tetragonal ZnBeSi$_{2}$As$_{4}$ (space group I$\bar{4}$) / r2SCAN / D$_{calc}$: 4.42 g cm⁻³ / formation energy with respect to competing phases: 9 meV atom⁻¹ / cohesive energy per atom: 3.53 eV atom⁻¹